{"compound": "WAlSe4", "space_group": "C2/m", "method": "DFT (PBEsol)", "compression modulus [GPa]": 64}
{"compound": "Ca4HgO5", "space_group": "I4/m", "method": "DFT (PBEsol)", "compression modulus [GPa]": 117}
{"compound": "Cu3Co", "space_group": "Pmmm", "method": "DFT (PBEsol)", "compression modulus [GPa]": 182}
{"compound": "Pt10PdAu", "space_group": "C2/m", "method": "DFT (PBEsol)", "compression modulus [GPa]": 270}